Crystal  Case  Functional  Remark  Transition level above valence band of amorphous In2O3 (+4/+3) [eV]  Transition level above valence band of amorphous In2O3 (+3/+2) [eV]  Transition level above valence band of amorphous In2O3 (+2/+1) [eV]  Transition level above valence band of amorphous In2O3 (+1/0) [eV]
substitutional Cu on an In site near the amorphous HfO2/amorphous In2O3 interface  3.2 Å from interface 1 on the amorphous In2O3 side  r2SCAN  one site in one model; one charge is only metastable; the glass itself may hold the carrier; includes a wider rearrangement of the stack; involves a charge at which the stack's own anions bond to each other  -0.06  -0.37  1.19  -0.12